We ran HSE06 hybrid DFT on LiBe$_4$AlN$_4$ (P-3m1) and found that its calculated band gap is 5.35 eV.